DFT results

In the lab, B6P (rhombohedral, R-3m) at ambient pressure shows a band gap of 3.4 eV (298 K, indirect). With HSEsol, we obtain for B₆P (boron subphosphide) in R-3m (at 5 GPa) (remark: doubtful: the k-points may have missed a band edge, or a crossing of bands) a calculated E_gap of 3.39 eV.
With DFT-PBEsol, we obtain for FeV₃Ti₂ in R-3m a density of electronic states g(E) within roughly 0.4 eV on either side of the Fermi level of 1.055 states/eV per atom, an isotropic shear modulus μ (Hill approximation) of 64.02 GPa, a VRH-averaged elastic modulus E of 172.2 GPa, a stiffness matrix element C11 of 259.3 GPa, a stiffness matrix element C12 of 131.3 GPa and a stiffness matrix element C13 of 154.9 GPa.
With DFT-PBEsol, we obtain for MoTa₈W₃ in Immm (at 16 GPa) a lowest zone-center optical phonon frequency (negative if imaginary) of 112.8 cm⁻¹.
Calculations on Cd₃SeS₂ in Cmc2₁ with DFT-PBEsol yield an average lattice thermal conductivity at 300 K of 7.877 W m-1 K-1 and an average κL at 300 K (isotopically pure) of 8.063 W m-1 K-1.
Calculations on PdCuAu₆Sc₄ in I4mm with DFT-r2SCAN yield a density of electronic states g(E) within roughly 0.4 eV on either side of the Fermi level of 0.369 states/eV per atom.
With DFT-PBEsol, we obtain for Ti4ZrN4 in I4/m a density of electronic states g(E) within roughly 0.2 eV on either side of the Fermi level of 0.466 states/eV per atom.
With DFT-HSE06, we obtain for HgAg₂GeS₂Te₂ in Fmm2 (remark: doubtful) a calculated E_gap of 0.47 eV.
With DFT-r2SCAN, we obtain for AlMgSr in P4/nmm a phonon resistivity ρph perpendicular to c at T = 300 K of 15.05 μΩ cm, a ρph(300 K) along c of 92.83 μΩ cm, a λ of 0.282 and an average distance an electron travels between collisions at 300 K of 9.275 nm.
With PET-MAD-S 1.6 (machine-learned potential), we obtain for NbFr₂SeI₃Cl₂ in Cm a frequency of the highest optical mode at Γ in the computed cell of 344.7 cm⁻¹ and an excess enthalpy over a mechanical mixture of I4mm Fr₂NbSeCl₅ and I4mm Fr₂NbSeI₅ of 17.20 meV/atom.
With DFT-HSE06, we obtain for InZnHf in P6₃/mmc a calculated E_gap of 0.00 eV.
Calculations on Tl₂HSBr in P4mm with DFT-PBEsol (remark: doubtful) yield a mean clamped-ion dielectric constant of 7.030 and a static refractive index n(0) averaged over directions of 2.651.
Calculations on InAl₃Si₂S₂ in C2 with DFT-r2SCAN (remark: doubtful) yield a direction-averaged hole mass mh (harmonic mean) of 0.655 m0.
With optB86b-vdW, we obtain for Li₂TiF₆ (lithium hexafluorotitanate) in P-31m a ΔHf of -3.38 eV/atom.
With r2SCAN0, we obtain for BiLuO₄ in P2/c a calculated E_gap of 3.05 eV.
Calculations on RhNi₃Ta₂ in R-3m with DFT-r2SCAN (remark: without LO-TO splitting) yield a highest-frequency Γ mode without LO–TO splitting of 395 cm⁻¹.
Calculations on hexagonal nickel nitride (+2.4% biaxial strain in the (10-10) plane) with DFT-PBEsol yield a density of electronic states g(E) within roughly 0.2 eV on either side of the Fermi level of 0.613 states/eV per atom, a strain-induced change in total energy of 10.28 meV/atom and an average in-plane stress (tensile positive) of 7.018 GPa.